Simulation summary

With DFT-PBEsol, we obtain for La6CuZn (P4/mmm) a crystallographic density D$_{x}$ of 6.94 g/cm^3 and a density of states at the Fermi energy of 1.40 per eV per atom.